DFT results

[r²SCAN+U] NaFeAs2O7 [C2]: theoretical band-gap energy = 3.05 eV
[r²SCANh] triclinic Ga20Y11AsO48 [P1, triclinic]: ΔHf = -2.74 eV atom⁻¹